Calculated properties

1. unsupported 2-cation-layer (111) slab cleaved from ferroelectric o-ZrO$_{2}$ (Pca21), c is the polar axis, 4 O per 46 Å² exchanged for F on each surface (2 F per O), faces assigned from the as-cleaved polarization: r²SCAN+rVV10 (remark: not checked against measurements; the film left that phase as it relaxed, and what it became depends on the search; the phase may yet survive in DFT) average bond length of 4-fold coordinated O at the positive polar surface 2.25 angstrom, mean QTAIM charge of O with 4 nearest-neighbour cations at the polarisation's positive face -1.34 e